- HgSnPb₂Te₄ [Cmmm, no. 65]: DFT-r2SCAN a 8.991 Å, unit-cell edge length b 12.92 Å, c lattice constant 4.504 Å, mass density 7.899 g/cm^3, mean NN distance 3.173 Å
- OsRbCsO₄ [I-4, no. 82]: SCAN+rVV10 average electron effective mass 3.17 m_e
- BePb3S4 [I-42m]: AM05 formation enthalpy -0.36 eV per atom
- Cu₄MnS₅ [I-4, no. 82]: DFT-PBEsol a 8.117 Å, c lattice constant 5.139 Å, mass density 4.605 g/cm^3, mean NN distance 2.171 Å, d_min(S–first shell) 2.125 Å, d_max from S to its first coordination shell 2.267 Å
- GaAlCs₂C₄O₁₂ [P-1, no. 2]: DFT-HSE06 calculated E_gap 6.12 eV
- Ir5CoAl4 [P4/mmm], at 20 GPa: DFT (LDA) density of states within about 0.2 eV of the Fermi energy 0.517 states/eV per atom, degree of spin polarisation around EF -57.25 %, maximum site-projected spin moment 1.793 μ_B
- Fe4O5 [I4/m]: PET-OMat-S (machine-learned potential) lowest optical-branch frequency at the BZ center (negative for an imaginary mode) -991.5 cm⁻¹
- PbMnSc [P4/nmm, no. 129]: SevenNet-l3i5 (machine-learned potential) bulk modulus B0 64 GPa
- HfZrSi4C6 [Cm]: DFT-HSE06 calculated E_gap 1.17 eV
- CCl₃F₃Si [C2/m, no. 12]: rVV10 calculated E_gap 5.76 eV
- Hg₂BeMgTe₄ [P3m1, no. 156]: AM05 V/N 31.6 A^3/atom
- MgCaRb₂Sb₂ [P-4m2, no. 115], +1% axial strain in the [001] direction: GW (G0W0 from PBEsol) calculated E_gap 1.80 eV
- AgAu₄Sb [Cmmm, no. 65]: HISS calculated E_gap 0.00 eV
- CdHgS2 [Pna21], +0.75% biaxial strain in the (001) plane: DFT-r2SCAN average electron effective mass 0.09 m_e
- CoRuNiSi6 [P3m1]: OFR2 V/N 13.4 A^3/atom
- Pd₉Fe₇ [I4/mmm, no. 139], +0.5% biaxial strain parallel to (110): MEAM (force field) (remark: not the ground state; doubtful: it relaxed to a cell whose proportions differ from the given one's by over 8%) strain energy per atom 0.530 meV atom⁻¹, average in-plane stress (tensile positive) 1.227 GPa
- Sc₂Ge₂S₇ [C2/m, no. 12]: HSEsol calculated E_gap 1.39 eV
- Sn₃C₄ [C2/m, no. 12]: TPSS calculated E_gap 0.00 eV
- GaAlPd₂Mg₆ [Pmm2, no. 25], +0.5% axial strain in the [010] direction: DFT-r2SCAN (remark: doubtful) strain energy per atom 0.049 meV atom⁻¹
- CdAg₂GeTe₃Se [Cm, no. 8]: GW (G0W0 from HSE06) calculated E_gap 0.63 eV
- Ga₂MgSSe₃ [P1, no. 1], +2% axial strain in the [001] direction: PET-OMAD-S (machine-learned potential) strain energy per atom 1.573 meV atom⁻¹, applied uniaxial stress (σ > 0 for tension) 1.053 GPa
- SnRb₂H₅F [I4mm, no. 107]: BEEF-vdW V/N 19.3 A^3/atom
- Fe₇CaO₁₂ [Im-3, no. 204]: DFT-PBEsol (remark: not the ground state; doubtful) mass density 5.775 g/cm^3, mean NN distance 1.900 Å
- BiPd₆Te₂ [I4mm, no. 107]: DFT-PBEsol density of states within about 0.2 eV of the Fermi energy 0.635 states/eV per atom
- GaHgSbS [R3m, no. 160]: DFT-PBEsol bulk modulus B0 53 GPa
- TiHfAsSb [P3m1, no. 156], P3m1 ordering, 25% unlike pairs: DFT-PBEsol density of states within about 0.4 eV of the Fermi energy 0.564 states/eV per atom, total energy with respect to the P63mc-ordered phase -69.25 meV atom⁻¹
- tungsten(IV) selenide (WSe₂) [P-6m2, no. 187], under 4 GPa: AK13 average electron effective mass 0.62 m_e
- Mn2Co2PdPt5Ni6 [Fmm2]: DFT-r2SCAN mass density 13.30 g/cm^3, mean NN distance 2.565 Å, a 7.306 Å, unit-cell edge length b 7.521 Å, c lattice constant 15.11 Å, mean Co-site bond distance (CN = 12) 2.586 Å
- Co4NiSi5 [P4/m]: DFT-PBEsol a 6.300 Å, c lattice constant 2.653 Å, mass density 6.857 g/cm^3, mean NN distance 2.346 Å
- LiAgAlInS4 [I-4], +1.5% shear strain between [001] and [100]: DFT-r2SCAN average electron effective mass 0.30 m_e
- Sn₅Mg₂S₅Se₂ [R3m, no. 160]: SCAN density of states within about 0.4 eV of the Fermi energy 0.053 states/eV per atom
- Ca₂TlKBr₆ [R3, no. 146]: DFT-PBEsol formation enthalpy -1.87 eV per atom